a-Al2O3 with F coverage of 7.2 nm⁻², surface Al atom (bonded to F and 2 O, and to C of the adsorbate; 1.0 Å below the adsorbate-free surface's top heavy atom) beside intact adsorbed MgCp2, θ = 0.90 nm⁻²; r2SCAN ΔSCF on r2SCAN+rVV10 geometries (remark: its lab check passed, but had no case like this; one small patch, and a learned potential made the glass; the surface is metastable, as it has a lower form; partly dissociated, with a bond stretched by over 18%; its calibration, in a metal, may not carry over; a bond of the surface opens); core-level Al 2p3/2 binding energy (from the vacuum level of the adsorbate-free surface, calibrated to one measured line): 81.01 eV